compound; space group; case; method; result
cubic MnPd2Ga; #225; -; PBEsol; "mean density of states in a window of roughly ±0.2 eV centred on EF 0.486 states/eV per atom; Fermi velocity averaged over the Fermi surface 6.291 10⁵ m/s; spin polarization near EF -20.02 %; maximum local spin moment 3.797 μB"
rhombohedral silver indium selenide; #166; (11-20)-plane biaxial strain: -1.5%; optB88-vdW; "mean density of states in a window of roughly ±0.2 eV centred on EF 0.333 states/eV per atom; Fermi velocity averaged over the Fermi surface 4.114 10⁵ m/s"
YZrAl6; P-6m2; -; HSE06; mean density of states in a window of roughly ±0.2 eV centred on EF 0.158 states/eV per atom
tetragonal BaPdGa; #129; -; vdW-DF-C09; mean density of states in a window of roughly ±0.2 eV centred on EF 0.665 states/eV per atom